Computed values

Within AM05, Bi1 O2 Te1 Y1 (space group I4mm) is found to have a mean electron effective mass of 0.19 electron masses. ordered AlP0.75As0.25 (space group Amm2) (+1.2% uniaxial strain along [010]) was studied in DFT-LDA (remark: doubtful), where its mean electron effective mass equals 0.30 electron masses. N8 Si1 Zr5 (space group R-3m) was studied in GGA-PBE, where its mean electron effective mass equals 0.36 electron masses. Within GFN1-xTB (tight binding), C6 Pb1 Si5 (space group P3m1) is found to have a mean electron effective mass of 0.75 electron masses.